Computed values

Within r²SCAN+SOC, W2MoC3 in Cm is found to have a mean atomic volume of 10.4 Å³ per atom.
Bi2Te3-type In2Te3 (+4.5% uniaxial strain along [11-20]) was studied in M06-SX, where its calculated VBM–CBM gap equals 0.00 eV. As measured, unstrained In2Te3 (α, F-43m) has a band gap of 1.1 eV (298 K).
cubic ScCu2In in Fm-3m, #225 (on the lattice of GdCu2In) was studied in HSE06 hybrid DFT, where its lowest optical phonon frequency at Γ (imaginary shown as negative) equals 83.58 cm^-1.
TiPd2 in Immm was studied in PET-OMAD-S (machine-learned potential) (remark: doubtful: it relaxed to a cell whose proportions differ from the given one's by over 8%), where its ΔE_f equals -0.66 eV atom⁻¹.